Calculated properties

(0001)-oriented Ca3Sc8In3Se8S8 surface [R-3m, rhombohedral]
functional: r2SCAN+rVV10
γ_surf: 0.23 J m-2

(100)-oriented CuBS2 surface [Cmc21, orthorhombic]
functional: r2SCAN+rVV10
γ_surf: 0.28 J m-2

LaVO4 (lanthanum orthovanadate) [Cmce, orthorhombic], (010)-oriented surface
functional: r2SCAN
γ_surf: 0.48 J m-2

(013)-oriented SrCaCu2Al surface [Imm2, orthorhombic]
functional: r2SCAN
γ_surf: 0.76 J m-2